Computed values

crystal & symmetry & case & theory & remark & result & lab value \\
\hline
zinc-blende BP & F-43m & - & PBEsol & - & heat of formation -0.44 eV atom⁻¹ & formation enthalpy -27.6 kcal/mol, or -0.598 eV/atom (cubic, 298 K) \\
Co$_2$NiAl$_4$ & R$\bar{3}$m & - & PBEsol & - & heat of formation -0.54 eV atom⁻¹ & - \\
NbMo$_8$ & I4/mmm & - & PET-OMat-S (machine-learned potential) & - & C$_{44}$ 85.97 GPa; Poisson's ratio (Hill) 0.310; speed of sound (longitudinal, polycrystalline) 6.170 km/s; transverse acoustic velocity v$_T$ in polycrystalline form 3.235 km/s; θ$_D$^el 427.1 K & - \\
TaPd$_2$Au & I4/mmm & on the lattice of TaPd2Cu & HSE06 & - & calculated bandgap 0.00 eV & - \\
W$_6$NiGa & Pm$\bar{3}$ & +2.4% biaxial strain in the (110) plane & r²SCAN & - & density of states within about 0.2 eV of the Fermi energy 0.559 states/eV per atom; strain energy 24.44 meV atom⁻¹; ⟨σ$_∥$⟩ (tension positive) 10.51 GPa & - \\
HfNbSnS$_6$ & R3 & - & r2SCAN+rVV10 & without LO-TO splitting & highest-frequency Γ mode without LO–TO splitting 345 cm^-1 & - \\
TiSn$_2$S$_3$Se$_3$ & R3 & -1% uniaxial strain along [11-20] & PET-OMat-S+D3(BJ) (machine-learned potential) & - & strain energy 0.595 meV atom⁻¹; uniaxial normal stress (compression negative) -0.866 GPa & - \\
face-centered cubic iridium & - & +3% shear strain between [110] and [001] & r2SCAN-L & - & calculated bandgap 0.00 eV & unstrained Ir (fcc, Fm-3m): band gap 0 eV (a metal, no gap) \\
CsKTeSe & P3m1 & +1.2% uniaxial strain along [11-20] & SCAN & - & m$_h$* (harmonic average over directions) 1.872 m0 & - \\
NaIn$_2$Br$_3$ & Immm & - & HSE06 & - & calculated lowest direct bandgap 2.534 eV & - \\
VW4Si3 & I4/mcm & - & PET-OMAD-S (machine-learned potential) & - & Hill shear modulus 128.4 GPa; aggregate Young's modulus Y (VRH) 329.8 GPa; C$_{11}$ 450.4 GPa; C$_{12}$ 184.6 GPa; C$_{13}$ 155.4 GPa; C$_{33}$ 402.7 GPa & - \\
Zn$_2$Si$_2$P$_3$Sb & C2 & - & r2SCAN+D3(BJ)+SOC & - & m$_h$* (harmonic average over directions) 0.229 m0 & - \\